Calculated properties

compound	space group	case	theory	remark	result	observed
L21 TmPd2In	-	-	r²SCAN	-	ρ_calc 11.05 g cm⁻³; energy relative to competing phases -35 meV atom⁻¹; N(EF) 0.45 per eV per atom	-
LiBaPtGe (10-1) surface	P2_1/m	-	PBE	-	surface energy per unit area 0.5 J m-2	-
RbCu2Br3	Cmcm	-	HSE06	-	theoretical direct band gap 3.41 eV	-
Ba2IrPt	P-3m1	-	r²SCAN	the magnetic order is undecided	net spin moment 0.1 μB per atom	-
ScHfCN	P4/nmm	-	r²SCAN	-	average volume per atom 12 Å³/atom	-
LaNdAl4	P6/mmm	-	r²SCAN	-	formation energy from the elements -0.5 eV atom⁻¹	-
Be-doped GaAs (10^19.8 cm⁻³) grown at 900 °C with an anion share of 0.5	-	-	HSE (33% exact exchange) defect energies in mass action	-	log₁₀ of the hole density in cm⁻³ 19.80; common logarithm of the compensating charge per cubic centimetre 16.85; solute supersaturation Δμ -0.163 eV	-
wurtzite AlSb	P63mc	-	r2SCAN+D4	-	theoretical band-gap energy 1.4 eV	AlSb (F-43m): band gap = 1.62 eV (300 K)
Al in a dilute Cu–Al alloy at 620 °C	-	-	VASP (PBE)	-	activation energy for vacancy–solute exchange 0.582 eV; impurity relaxation volume 3.19 Å³; activation energy for solute diffusion 1.85 eV; base-10 logarithm of the solute diffusivity D in cm²/s -12.21	-
ZrVP (100) surface	Pnma	-	r2SCAN+rVV10	-	work function φ 4.6 eV	-
rock-salt potassium bromide	-	-	r²SCAN	-	formation energy from the elements -2.0 eV atom⁻¹	formation enthalpy = -394 kJ/mol (298 K)
Zn3S2F2	C2/c	anion: F	r2SCAN+rVV10	-	energy change on hydrolysis to give HF 0.14 eV per H₂O	-